Simulation summary

We ran r2SCAN meta-GGA on BaRhAg2In4 (R-3m) and found that its volume is 24.4 Å^3/atom.

When Sr2NiIrAl4 (Amm2) is calculated with r2SCAN meta-GGA, the volume is 21.5 Å^3/atom.

When Ir₃Rh₄Mg (C2/m) is calculated with r2SCAN meta-GGA, the volume is 14.1 Å^3/atom.

When Ta3Co5 (Cmcm) is calculated with r2SCAN meta-GGA, the volume is 13.3 Å^3/atom.